Q: What does HISS give for a Hf substitutional on Ti in TiNi₇ (Fm3̄m) (1 of 4 replaced)?
A: The maximum atom-resolved spin moment is 1.205 μB.